{"formula": "C32H28N6NiO4", "sg": "No. 2", "xc": "r²SCAN+rVV10", "mean Bader basin volume (N) [Å³]": 11.9, "mean Bader basin volume (H) [Å³]": 6.4, "mean Bader basin volume (Ni) [Å³]": 10.0, "mean Bader basin volume (C) [Å³]": 10.7, "mean Bader basin volume (O) [Å³]": 14.8}
{"formula": "KTl3Np2Te6", "sg": "C2/m", "xc": "r²SCAN+rVV10", "mean Bader basin volume (K) [Å³]": 22.1, "mean Bader basin volume (Tl) [Å³]": 31.4, "mean Bader basin volume (Np) [Å³]": 23.5, "mean Bader basin volume (Te) [Å³]": 44.2}
{"formula": "C10H10O2S2", "sg": "C2/c", "xc": "r²SCAN+rVV10", "mean Bader basin volume (C) [Å³]": 10.4, "mean Bader basin volume (H) [Å³]": 6.1, "mean Bader basin volume (O) [Å³]": 13.7, "mean Bader basin volume (S) [Å³]": 25.0}
{"formula": "Ru2Al", "sg": "No. 63", "xc": "r²SCAN", "mean Bader basin volume (Ru) [Å³]": 17.6, "mean Bader basin volume (Al) [Å³]": 4.9}
{"formula": "CaLa5Zn6", "sg": "No. 65", "xc": "r²SCAN", "mean Bader basin volume (Ca) [Å³]": 15.4, "mean Bader basin volume (La) [Å³]": 25.9, "mean Bader basin volume (Zn) [Å³]": 28.2}
{"formula": "NaLaBr4", "sg": "No. 13", "xc": "r²SCAN+rVV10", "mean Bader basin volume (Na) [Å³]": 9.5, "mean Bader basin volume (La) [Å³]": 22.1, "mean Bader basin volume (Br) [Å³]": 42.0}
{"formula": "SrMgAgGa2", "sg": "No. 44", "xc": "r²SCAN", "mean Bader basin volume (Sr) [Å³]": 20.1, "mean Bader basin volume (Mg) [Å³]": 7.6, "mean Bader basin volume (Ag) [Å³]": 30.7, "mean Bader basin volume (Ga) [Å³]": 27.0}
{"formula": "LaMnCoGe2", "sg": "No. 119", "xc": "r²SCAN", "mean Bader basin volume (La) [Å³]": 21.6, "mean Bader basin volume (Mn) [Å³]": 13.5, "mean Bader basin volume (Co) [Å³]": 15.1, "mean Bader basin volume (Ge) [Å³]": 21.0}
{"formula": "BaAg6Sn4", "sg": "No. 187", "xc": "r²SCAN", "mean Bader basin volume (Ba) [Å³]": 28.1, "mean Bader basin volume (Ag) [Å³]": 21.5, "mean Bader basin volume (Sn) [Å³]": 24.5}
{"formula": "AcMg2H7", "sg": "No. 92", "xc": "r²SCAN", "mean Bader basin volume (Ac) [Å³]": 22.6, "mean Bader basin volume (Mg) [Å³]": 5.6, "mean Bader basin volume (H) [Å³]": 9.8}
{"formula": "PbTi4(PO4)6", "sg": "R-3", "xc": "r²SCAN", "mean Bader basin volume (Pb) [Å³]": 22.2, "mean Bader basin volume (Ti) [Å³]": 6.8, "mean Bader basin volume (P) [Å³]": 2.7, "mean Bader basin volume (O) [Å³]": 15.5}
{"formula": "PtAlCrO6", "sg": "No. 102", "xc": "r²SCAN", "mean Bader basin volume (Pt) [Å³]": 11.6, "mean Bader basin volume (Al) [Å³]": 3.2, "mean Bader basin volume (Cr) [Å³]": 6.6, "mean Bader basin volume (O) [Å³]": 10.9}
{"formula": "Y2Ir3Pd2B4", "sg": "No. 69", "xc": "r²SCAN", "mean Bader basin volume (Y) [Å³]": 14.6, "mean Bader basin volume (Ir) [Å³]": 19.4, "mean Bader basin volume (Pd) [Å³]": 16.2, "mean Bader basin volume (B) [Å³]": 8.3}
{"formula": "BiMgO3", "sg": "No. 146", "xc": "r²SCAN", "mean Bader basin volume (Bi) [Å³]": 15.1, "mean Bader basin volume (Mg) [Å³]": 5.0, "mean Bader basin volume (O) [Å³]": 14.3}
{"formula": "SrBeAsH", "sg": "No. 156", "xc": "r²SCAN", "mean Bader basin volume (Sr) [Å³]": 17.9, "mean Bader basin volume (Be) [Å³]": 2.9, "mean Bader basin volume (As) [Å³]": 35.6, "mean Bader basin volume (H) [Å³]": 9.1}
{"formula": "TiNb2Mo6", "sg": "No. 2", "xc": "r²SCAN", "mean Bader basin volume (Ti) [Å³]": 10.4, "mean Bader basin volume (Nb) [Å³]": 15.1, "mean Bader basin volume (Mo) [Å³]": 17.4}
{"formula": "Ba4Sn5Ge2", "sg": "No. 10", "xc": "r²SCAN", "mean Bader basin volume (Ba) [Å³]": 30.2, "mean Bader basin volume (Sn) [Å³]": 38.5, "mean Bader basin volume (Ge) [Å³]": 30.6}
{"formula": "Ti4Mo2Si3C3", "sg": "C2/c", "xc": "r²SCAN", "mean Bader basin volume (Ti) [Å³]": 9.1, "mean Bader basin volume (Mo) [Å³]": 13.4, "mean Bader basin volume (Si) [Å³]": 18.6, "mean Bader basin volume (C) [Å³]": 11.2}
{"formula": "rhombohedral BiAlO3", "sg": "No. 161", "xc": "r²SCAN", "mean Bader basin volume (Bi) [Å³]": 16.5, "mean Bader basin volume (Al) [Å³]": 3.2, "mean Bader basin volume (O) [Å³]": 12.0}
{"formula": "Li5Nb6O18", "sg": "No. 1", "xc": "r²SCAN", "mean Bader basin volume (Li) [Å³]": 3.1, "mean Bader basin volume (Nb) [Å³]": 9.1, "mean Bader basin volume (O) [Å³]": 13.9}
{"formula": "ScPaTi2O8", "sg": "No. 82", "xc": "r²SCAN", "mean Bader basin volume (Sc) [Å³]": 8.4, "mean Bader basin volume (Pa) [Å³]": 14.3, "mean Bader basin volume (Ti) [Å³]": 7.4, "mean Bader basin volume (O) [Å³]": 12.2}
{"formula": "PbCeAg2Cl8", "sg": "No. 10", "xc": "r²SCAN+rVV10", "mean Bader basin volume (Ag) [Å³]": 19.4, "mean Bader basin volume (Pb) [Å³]": 24.1, "mean Bader basin volume (Ce) [Å³]": 18.0, "mean Bader basin volume (Cl) [Å³]": 30.6}
{"formula": "ZrP2", "sg": "No. 140", "xc": "r²SCAN", "mean Bader basin volume (Zr) [Å³]": 13.1, "mean Bader basin volume (P) [Å³]": 19.7}
{"formula": "C14H14N2O4S", "sg": "P-1", "xc": "r²SCAN+rVV10", "mean Bader basin volume (C) [Å³]": 10.4, "mean Bader basin volume (H) [Å³]": 6.2, "mean Bader basin volume (O) [Å³]": 17.2, "mean Bader basin volume (N) [Å³]": 10.1, "mean Bader basin volume (S) [Å³]": 5.7}